{"compound": "K₂CoCl₄", "space_group": "No. 14", "method": "r2SCAN+U+rVV10", "stiffness matrix element C44 [GPa]": 8.6, "stiffness matrix element C55 [GPa]": 9.4, "stiffness matrix element C66 [GPa]": 8.0, "stiffness matrix element C15 [GPa]": 2.4, "stiffness matrix element C25 [GPa]": 0.1, "stiffness matrix element C35 [GPa]": -2.2}
{"compound": "Ca₆RhPd₅", "space_group": "No. 65", "method": "DFT (r2SCAN)", "D(EF) [per eV per atom]": 0.34}